Computed values

Crystal & Case & Functional & Remark & Result \\
\hline
non-crystalline InGaZnO₄ formed by cooling at 270 kelvin per picosecond & O atom (neighbours Ga at 2.01 Å (which has 5 O), In at 2.11 Å (5 O), In at 2.17 Å (6 O); 2.05 Å from the defect) at an O vacancy (charge +2; the missing O was bonded to 3 In and 1 Ga; nearest metals In at 2.0 Å, In at 2.2 Å, Ga at 2.8 Å, In at 2.8 Å and In at 3.5 Å), 1 eV line broadening, absolute energy scale set by the measured peak of ZnO & r2SCAN with half a core hole & such values missed their lab check; a learned potential made the glass; the structure isn't a minimum in HSE06; includes a lasting rearrangement of the glass & photon energy at which the O K-edge absorption cross section first reaches 0.25 Mb 530.88 eV; absorption-weighted mean photon energy ⟨E⟩ at the O K edge from 528 to 548 eV 538.37 eV; photon energy of the 1st of 3 absorption maxima at the oxygen K edge 532.9 eV; energy of the 2nd of 3 maxima in the oxygen K-edge X-ray absorption spectrum 541.2 eV; energy of the 3rd of 3 peaks in the O K-edge XAS spectrum 544.2 eV \\
amorphous In-Ga-Zn oxide (In:Ga:Zn = 3:1:1) & O atom (neighbours In at 2.13 Å (which has 5 O), In at 2.13 Å (6 O), In at 2.14 Å (6 O), In at 2.35 Å (5 O)), defect-free, quenched sample 8, 1 eV broadening, energy scale calibrated to ZnO's measured peak & LAK with a full core hole on r2SCAN geometries & such values missed their lab check; a learned potential made the glass & photon energy at which the O K-edge absorption cross section first reaches 0.25 Mb 531.72 eV; absorption-weighted mean photon energy ⟨E⟩ at the O K edge from 528 to 548 eV 538.16 eV; photon energy of the 1st of 2 absorption maxima at the oxygen K edge 533.1 eV; energy of the 2nd of 2 maxima in the oxygen K-edge X-ray absorption spectrum 538.5 eV \\
Ga-Zn-O in the amorphous phase (Ga:Zn at. ratio 1:1) & O atom (neighbours Ga at 1.80 Å (which has 4 O), Zn at 1.98 Å (4 O), Ga at 2.02 Å (5 O)), undefected host, quenched structure no. 6, broadening width 1 eV, energies corrected to reproduce the experimental peak in ZnO & r2SCAN with half a core hole & such values missed their lab check; a learned potential made the glass & photon energy at which the O K-edge absorption cross section first reaches 0.25 Mb 532.02 eV; absorption-weighted mean photon energy ⟨E⟩ at the O K edge from 528 to 548 eV 538.93 eV; photon energy of the 1st of 3 absorption maxima at the oxygen K edge 535.2 eV; energy of the 2nd of 3 maxima in the oxygen K-edge X-ray absorption spectrum 537.8 eV; energy of the 3rd of 3 peaks in the O K-edge XAS spectrum 541.1 eV \\
In-Zn-O in the amorphous phase (In:Zn at. ratio 1:2) & O atom (of a hydroxyl; neighbours Zn at 1.99 Å (which has 4 O), Zn at 2.00 Å (4 O), Zn at 2.15 Å (4 O); H at 0.987 Å; 0.99 Å from the defect) at interstitial H (charge +1; as a hydroxyl; nearest metals Zn at 2.3 Å, Zn at 2.5 Å, Zn at 2.5 Å, In at 2.6 Å and Zn at 2.7 Å), 1 eV line broadening, absolute energy scale set by the measured peak of ZnO & LAK with a full core hole on r2SCAN geometries & such values missed their lab check; a learned potential made the glass & photon energy at which the O K-edge absorption cross section first reaches 0.25 Mb 533.73 eV; absorption-weighted mean photon energy ⟨E⟩ at the O K edge from 528 to 548 eV 539.72 eV; photon energy of the 1st of 4 absorption maxima at the oxygen K edge 535.8 eV; energy of the 2nd of 4 maxima in the oxygen K-edge X-ray absorption spectrum 539.6 eV; energy of the 3rd of 4 peaks in the O K-edge XAS spectrum 543.9 eV; photon energy of the 4th of 4 absorption maxima at the oxygen K edge 546.1 eV \\
In-Ga-O in the amorphous phase (In:Ga at. ratio 1:2) & O atom (of a hydroxyl; neighbours Ga at 1.87 Å (which has 4 O), Ga at 1.96 Å (6 O); H at 0.976 Å; 0.98 Å from the defect) at interstitial H (charge +1; as a hydroxyl; nearest metals Ga at 2.4 Å, Ga at 2.5 Å, In at 3.0 Å, Ga at 3.2 Å and Ga at 3.3 Å), 1 eV line broadening, absolute energy scale set by the measured peak of ZnO & LAK with a full core hole on r2SCAN geometries & such values missed their lab check; a learned potential made the glass; includes a lasting rearrangement of the glass & photon energy at which the O K-edge absorption cross section first reaches 0.25 Mb 534.31 eV; absorption-weighted mean photon energy ⟨E⟩ at the O K edge from 528 to 548 eV 539.59 eV; energy of the sole O K-edge XANES peak 537.6 eV \\
a-InGaZnO (In:Ga:Zn = 1:3:6) & O atom (neighbours Zn at 1.95 Å (which has 4 O), Zn at 1.96 Å (4 O), Zn at 2.01 Å (4 O), Zn at 2.11 Å (4 O); 2.0 Å from the defect) at an O vacancy (charge +2; the missing O was bonded to 1 Ga and 3 Zn; nearest metals Zn at 2.0 Å, Zn at 2.1 Å, Zn at 2.1 Å, Ga at 2.5 Å and Zn at 3.2 Å), 1 eV line broadening, absolute energy scale set by the measured peak of ZnO & LAK with a full core hole on r2SCAN geometries & such values missed their lab check; a learned potential made the glass & photon energy at which the O K-edge absorption cross section first reaches 0.25 Mb 531.70 eV; absorption-weighted mean photon energy ⟨E⟩ at the O K edge from 528 to 548 eV 538.53 eV; photon energy of the 1st of 4 absorption maxima at the oxygen K edge 533.0 eV; energy of the 2nd of 4 maxima in the oxygen K-edge X-ray absorption spectrum 536.8 eV; energy of the 3rd of 4 peaks in the O K-edge XAS spectrum 541.8 eV; photon energy of the 4th of 4 absorption maxima at the oxygen K edge 545.3 eV \\
Ga-Zn-O in the amorphous phase (Ga:Zn at. ratio 5:1) & O atom (neighbours Ga at 1.83 Å (which has 4 O), Ga at 1.91 Å (5 O), Zn at 2.03 Å (5 O)), undefected host, quenched structure no. 6, broadening width 1 eV, energies corrected to reproduce the experimental peak in ZnO & r2SCAN with a full core hole & such values missed their lab check; a learned potential made the glass & photon energy at which the O K-edge absorption cross section first reaches 0.25 Mb 532.10 eV; absorption-weighted mean photon energy ⟨E⟩ at the O K edge from 528 to 548 eV 538.66 eV; photon energy of the 1st of 4 absorption maxima at the oxygen K edge 533.7 eV; energy of the 2nd of 4 maxima in the oxygen K-edge X-ray absorption spectrum 537.5 eV; energy of the 3rd of 4 peaks in the O K-edge XAS spectrum 541.2 eV; photon energy of the 4th of 4 absorption maxima at the oxygen K edge 545.0 eV \\
a-InGaZnO (In:Ga:Zn = 3:2:1) & O atom (neighbours In at 2.08 Å (which has 5 O), In at 2.12 Å (6 O), In at 2.15 Å (6 O), In at 2.18 Å (6 O)), undefected host, quenched structure no. 8, broadening width 1 eV, energies corrected to reproduce the experimental peak in ZnO & r2SCAN with a full core hole & such values missed their lab check; a learned potential made the glass & photon energy at which the O K-edge absorption cross section first reaches 0.25 Mb 532.00 eV; absorption-weighted mean photon energy ⟨E⟩ at the O K edge from 528 to 548 eV 538.69 eV; photon energy of the 1st of 3 absorption maxima at the oxygen K edge 533.7 eV; energy of the 2nd of 3 maxima in the oxygen K-edge X-ray absorption spectrum 537.5 eV; energy of the 3rd of 3 peaks in the O K-edge XAS spectrum 542.2 eV \\
a-InGaZnO (In:Ga:Zn = 2:3:1) & O atom (neighbours Zn at 1.90 Å (which has 4 O), Ga at 2.06 Å (5 O), In at 2.15 Å (6 O), In at 2.33 Å (6 O)), defect-free melt-quenched model 6, after rearrangement to a lower-energy configuration, 1 eV broadening, energies calibrated against the measured peak of ZnO & r2SCAN with a full core hole & such values missed their lab check; a learned potential made the glass & photon energy at which the O K-edge absorption cross section first reaches 0.25 Mb 532.11 eV; absorption-weighted mean photon energy ⟨E⟩ at the O K edge from 528 to 548 eV 538.00 eV; photon energy of the 1st of 3 absorption maxima at the oxygen K edge 533.7 eV; energy of the 2nd of 3 maxima in the oxygen K-edge X-ray absorption spectrum 538.2 eV; energy of the 3rd of 3 peaks in the O K-edge XAS spectrum 543.1 eV \\
In-Zn-O in the amorphous phase (In:Zn at. ratio 1:5) & mean spectrum of 48 random O atoms, no defects present, broadening width 1 eV, energy scale anchored to the peak measured in ZnO & LAK with a full core hole on r2SCAN geometries & such values missed their lab check; a learned potential made the glass & photon energy at which the O K-edge absorption cross section first reaches 0.25 Mb 531.72 eV; absorption-weighted mean photon energy ⟨E⟩ at the O K edge from 528 to 548 eV 538.53 eV; energy of the sole O K-edge XANES peak 534.5 eV \\
amorphous In-Ga oxide (In:Ga = 3:1) & O atom (neighbours In at 2.06 Å (which has 5 O), In at 2.14 Å (5 O), In at 2.14 Å (5 O)), defect-free, quenched sample 8, 1 eV broadening, energy scale calibrated to ZnO's measured peak & r2SCAN with half a core hole & such values missed their lab check; a learned potential made the glass & photon energy at which the O K-edge absorption cross section first reaches 0.25 Mb 530.90 eV; absorption-weighted mean photon energy ⟨E⟩ at the O K edge from 528 to 548 eV 538.51 eV; photon energy of the 1st of 5 absorption maxima at the oxygen K edge 532.7 eV; energy of the 2nd of 5 maxima in the oxygen K-edge X-ray absorption spectrum 535.8 eV; energy of the 3rd of 5 peaks in the O K-edge XAS spectrum 538.3 eV; photon energy of the 4th of 5 absorption maxima at the oxygen K edge 543.7 eV \\